{"compound": "reaction Ru(C2H5)Cp(CO)2* → Ru(CH3CH)Cp(CO)2* + H* on Ru(0001) precovered with 5.0 O per nm²", "system": "1.59 nm² cell", "method": "rev-vdW-DF2", "length of the breaking C-H bond in the transition state [Å]": 1.48, "imaginary frequency of the transition state (magnitude, rigid slab) [cm-1]": 732, "transition-state net Bader charge of the adsorbate [e]": -0.69, "ZPE correction to Ea,fwd [eV]": -0.16}
{"compound": "the reaction cyclo[C(CHCH)CHCHCHCHCH]* → cyclo[C(CHC)CHCHCHCHCH]* + H* on Mo(111)", "method": "rev-vdW-DF2", "length of the breaking C-H bond in the transition state [Å]": 1.51, "imaginary frequency of the transition state (magnitude, rigid slab) [cm-1]": 844, "transition-state net Bader charge of the adsorbate [e]": -1.66, "ZPE correction to Ea,fwd [eV]": -0.04}
{"compound": "elementary step Rh(CH2CHCH2)2* + * → Rh(CH2CHCH2)(CH2CHCH)* + H* on Rh(211)", "method": "rev-vdW-DF2", "length of the breaking C-H bond in the transition state [Å]": 1.63, "imaginary frequency of the transition state (magnitude, rigid slab) [cm-1]": 768, "transition-state net Bader charge of the adsorbate [e]": -0.20, "ZPE correction to Ea,fwd [eV]": -0.12}
{"compound": "CH3CH(CH3)NCCH3(ads) → CH3CH(CH3)NCCH2(ads) + H(ads) on NiSi(111) with mixed Ni/Si termination", "method": "rev-vdW-DF2", "length of the breaking C-H bond in the transition state [Å]": 1.54, "imaginary frequency of the transition state (magnitude, rigid slab) [cm-1]": 1057, "transition-state net Bader charge of the adsorbate [e]": -1.36, "ZPE correction to Ea,fwd [eV]": -0.18}
{"compound": "reaction Ir(cod)* → Ir(cyclo[CCH2CH2CHCHCH2CH2CH])* + H* on Ir(111)", "system": "cod: 1,5-cyclooctadiene", "method": "rev-vdW-DF2", "length of the breaking C-H bond in the transition state [Å]": 1.44, "imaginary frequency of the transition state (magnitude, rigid slab) [cm-1]": 554, "transition-state net Bader charge of the adsorbate [e]": 0.11, "ZPE correction to Ea,fwd [eV]": -0.18}
{"compound": "CH2CHCH2 + O → CH2CCH2 + OH reaction with all species adsorbed on Cu(111)", "method": "rev-vdW-DF2", "length of the breaking C-H bond in the transition state [Å]": 1.48, "transition-state H–O distance for the bond being formed [Å]": 1.22, "imaginary frequency of the transition state (magnitude, rigid slab) [cm-1]": 1441, "transition-state net Bader charge of the adsorbate [e]": -1.11, "ZPE correction to Ea,fwd [eV]": -0.17}
{"compound": "H loss from CH3NCH2* to give CH3NCH* and H* on the Si-terminated (10-11) facet of hexagonal-phase MoSi2", "method": "rev-vdW-DF2", "length of the breaking C-H bond in the transition state [Å]": 1.43, "imaginary frequency of the transition state (magnitude, rigid slab) [cm-1]": 594, "transition-state net Bader charge of the adsorbate [e]": -1.36, "ZPE correction to Ea,fwd [eV]": -0.14}
{"compound": "elementary step CH2NC* + * → CHNC* + H* on Ni(111)", "method": "rev-vdW-DF2", "length of the breaking C-H bond in the transition state [Å]": 1.67, "imaginary frequency of the transition state (magnitude, rigid slab) [cm-1]": 836, "transition-state net Bader charge of the adsorbate [e]": -0.73, "ZPE correction to Ea,fwd [eV]": -0.16}